LuRhAu2 (P4/mmm, #123) by BEEF-vdW -> average volume per atom 18 A^3/atom
Ag3Al (P63/mmc) by SevenNet-0 (machine-learned potential) -> average volume per atom 17 A^3/atom
Sr2SiO4 (I4/mmm) by r2SCAN+D3(BJ) -> average volume per atom 12 A^3/atom
Ir2PtCu2Al3 (Cmm2, #35) by HSE12s -> average volume per atom 14 A^3/atom